Within DFT-r2SCAN, La$_3$Y$_2$Ge$_3$ (P6$_3$/mcm, #193) is found to have a La 5d contribution to N(E$_F$) in states per eV per La atom of 0.77, a La 4f contribution to N(E$_F$) in states per eV per La atom of 0.056, an Y 4d contribution to N(E$_F$) in states per eV per Y atom of 0.81, a Ge 4s contribution to N(E$_F$) in states per eV per Ge atom of 0.008 and a Ge 4p contribution to N(E$_F$) in states per eV per Ge atom of 0.11.
Within DFT-r2SCAN, Sr$_4$Au$_2$In$_5$ (P2/m, #10) is found to have an avg. Bader vol. (Sr) of 20.4 Å³, an avg. Bader vol. (Au) of 31.5 Å³ and an avg. Bader vol. (In) of 36.3 Å³.
Within DFT-r2SCAN, Sc$_{11}$Ni$_4$In$_9$ (Cmmm, #65) is found to have a density of states at the Fermi energy of 0.47 per eV per atom.
TaRu$_2$Zn (P4/mmm, #123) was studied in DFT-r2SCAN, where its density of states at the Fermi level with spin-orbit coupling equals 0.51 per eV per atom and its cohesive energy per atom with spin-orbit coupling (SOC) equals 5.71 eV per atom.
Within r²SCAN+rVV10, C$_{14}$H$_9$O$_{10}$S$_2$Yb (P-1, #2) is found to have an electron DOS effective mass of 20 m_0, a N$_c$ at 300 K of 2.3e+21 cm^-3, a gap to the next-higher conduction band in the same spin channel of 1.42 eV, a m$_h$ of 8.6 m_0, an effective hole mass for density of states calculations of 11 m_0 and an effective density of states at the valence band edge at 300 K of 9.4e+20 cm^-3.
YScAs (I4/mmm, #139) was studied in DFT-r2SCAN, where its reflectance at 450 nm equals 33 %, its reflectance at 550 nm equals 31 %, its reflectance at 633 nm equals 38 % and its reflectance at 650 nm equals 39 %.
Within DFT-r2SCAN, Ba$_2$AgSn (P2$_1$/m, #11) is found to have a V$_{zz}$ at the Ag nucleus of 14.6 ×10²¹ V/m², an Ag-site field-gradient asymmetry parameter of 0.84, a V$_{zz}$ at the Sn nucleus of -7.82 ×10²¹ V/m² and a Sn-site field-gradient asymmetry parameter of 0.31.
LaMgAuGe$_2$ (I-4m2, #119) was studied in DFT-r2SCAN, where its real dielectric function ε$_1$(633 nm) equals 7.4 and its absorptive part ε$_2$ of the complex permittivity for 633 nm light equals 18.
Pu$_5$Si$_3$ (I4/mcm, #140) was studied in DFT-r2SCAN, where its L* value equals 76, its CIELAB red-green coordinate a* equals -1, its colour coordinate b* equals 0.00 and its CIE 1976 a,b chroma equals 1.
Within r²SCAN+U, Ca2CrTa2O8 (P-1) is found to have a magnetic moment of 0.00 Bohr magnetons per atom.
Within DFT-r2SCAN, CsK(H$_6$TeO$_6$)(SO$_4$) (P2$_1$/c, #14) is found to have a V$_{zz}$ at the Cs nucleus of -3.51 ×10²¹ V/m², a Cs-site field-gradient asymmetry parameter of 0.63, a Cs quadrupolar coupling magnitude of 0.291 MHz, a Cs NQR frequency ν$_{NQR}$ (highest line) of 0.060 MHz, a V$_{zz}$ at the K nucleus of -1.57 ×10²¹ V/m² and a K-site field-gradient asymmetry parameter of 0.48.
HoPt$_2$Si$_2$ (P4/nmm, #129) was studied in DFT-r2SCAN, where its imaginary dielectric function ε$_2$ (interband only) at 3 eV equals 10 and its imaginary dielectric function ε$_2$ (interband only) at 5 eV equals 8.8.